Simulation summary

Formula  System  Theory  Remark  Net s spin on the atom (in its PAW sphere) [electrons]  Net p spin on the atom (in its PAW sphere) [electrons]
InGaZnO4 in the amorphous state  O atom (neighbours Zn at 2.04 Å (which has 4 O), In at 2.11 Å (4 O), In at 2.16 Å (5 O), In at 2.22 Å (6 O); 3.15 Å from the defect) at an O vacancy (charge +1; the missing O was bonded to 1 In and 2 Ga; nearest metals Ga at 2.2 Å, In at 2.3 Å, Ga at 2.9 Å, In at 2.9 Å and Zn at 3.6 Å)  LAK on r²SCAN geometries  a learned potential made the glass; this form is never the stable one in HSE06  0.005  0.055